First-principles data

Cleavage along a (0001) plane doped with Co at Ru sites in ruthenium [P63/mmc, no. 194] (3.95 Co atoms/nm² (1 per 4 primitive surface cells), charge-neutral supercell, cleaved between atomic layers 2.13 Å apart) was studied in RPBE on rescaled r²SCAN geometries (remark: the same calculation in r2SCAN missed its lab check; may be of another magnetic state), where its change in relaxed cleavage energy per cobalt atom (energy of segregation from the crystal to the cleaved surface, negative means embrittlement) equals -0.26 eV and its relative change in relaxed cleavage energy compared with the pristine crystal equals -3.3 %.